First-principles data

AlMnSi (I4/mmm, no. 139); r2SCAN; magnetic moment: 0.00 μ_B/atom